Calculated properties

reaction Ir(hfac)(CO)2* + O* → Ir(CF3C(O)CC(CF3)O)(CO)2* + OH* on Ir(100), hfac: hexafluoroacetylacetonate / RPBE//rev-vdW-DF2 / activation energy relative to the separately adsorbed reactants: 1.24 eV
the reaction Co(CH2CHCH2)(CO)3* + H* → Co(CO)3* + CH3CHCH2* on Co(0001) / RPBE//rev-vdW-DF2 (remark: a ligand is bound by another atom than usual) / activation energy relative to the separately adsorbed reactants: 1.16 eV
reaction Ru(MeCp)2* + O* → Ru(MeCp)* + cyclo[C(CH3)(O)CHCHCHCH]* on Ru(0001) precovered with 7.5 O per nm², supercell area of 1.59 nm² / optB88-vdW//rev-vdW-DF2 (remark: the same calculation in rev-vdW-DF2 missed its lab check on clean surfaces' barriers; only an estimate, as no saddle converged) / activation energy relative to the separately adsorbed reactants: 2.15 eV
CH3CH2OH* + F* → CH3CH2O* + HF* on Rh(111) (9.9 F/nm² precoverage), supercell area of 1.01 nm² / RPBE//rev-vdW-DF2 / activation energy relative to the separately adsorbed reactants: 0.68 eV
the reaction AlH(CH3)2Cl* + RuCl(CO)3* → Al(CH3)2Cl* + RuHCl(CO)3* on Al/Ru-terminated RuAl(110) / optB88-vdW//rev-vdW-DF2 (remark: the same calculation in rev-vdW-DF2 missed its lab check; the path's real top is probably higher; only an estimate, as no saddle converged) / activation energy relative to the separately adsorbed reactants: 1.47 eV
the reaction MoO2(acac)2* + O* → MoO2(CH3C(O)CHC(CH2)O)(acac)* + OH* on Mo(111), acac: acetylacetonate / rev-vdW-DF2 (remark: this method missed its lab check) / activation energy relative to the separately adsorbed reactants: 0.81 eV
reaction of adsorbed TiI4 with adsorbed Si to form adsorbed TiI3 and adsorbed SiI on Si/Ti-terminated Ti5Si3(0001) / RPBE//rev-vdW-DF2 (remark: the program warned about an electronic state; only an estimate, as no saddle converged) / activation energy relative to the separately adsorbed reactants: 0.44 eV
the reaction Al(CH3)3* + WBr5* → Al(CH3)3Br* + WBr4* on W(110) / r2SCAN+rVV10//rev-vdW-DF2 (remark: the same calculation in rev-vdW-DF2 missed its lab check; only an estimate, as no saddle converged; the top lies below the separated reactants or products) / activation energy relative to the separately adsorbed reactants: -0.29 eV